First-principles data

formula  space group  case  method  remark  net magnetic moment of the simulation cell (spin only) [μB]  maximum atom-resolved spin moment [μB]
AlBP2  P3m1  Si substituting for B (site 3 of 3), 1 in 9  r2SCAN meta-GGA  doubtful  0.488  0.039
ordered Mg0.5Hg0.5I2  #11  neutral I vacancy (site 3 of 4), 24 atoms/cell  PBE+D3  doubtful  0.000  0.000
Ga3AlO6  Cm  neutral Ga vacancy (site 3 of 3), 30-atom cell  DFT (PBEsol)  -  3  0.590
BPS4  #23  Ge on the P site, +2.4% equibiaxial strain parallel to (001), Ge doping level 16.7%  HSEsol  doubtful  0.002  0.000
delafossite CuInO2  R-3m  Hg substituting for In, 1 in 7  DFT-LDA  -  0.998  0.103
Ga3P2As  #156  Fe on the Ga site (next to 4 P), 1 in every 12 substituted  MS2  -  1  1.077
ZnAlInSe4  #82  Cl on the Se site, 1 in every 20 substituted  r2SCAN meta-GGA  -  1  0.200
Ga2AlSb3  #119  neutral Al vacancy, 30-atom supercell at -1% (001) epitaxial strain  DFT (PBEsol)  doubtful  0.193  0.012
Li2GeTeO6  #146  neutral Te vacancy, 40 atoms/cell  DFT-LDA  -  6  0.450
alpha-CsCl  -  neutral Cl vacancy, 32 atoms/cell  DFT (PBE)  -  0.926  0.092
phenacite-type Ge3N4  -  neutral N vacancy (site 2 of 2), 28 atoms/cell  DFT (PBE)  doubtful  0.481  0.031
GaInAsSb  #156  neutral Ga vacancy (next to 4 As), 36 atoms/cell  DFT (PBE)  doubtful: the moment doesn't fit the electron count, so bands are partly filled on this k-mesh  0.778  0.092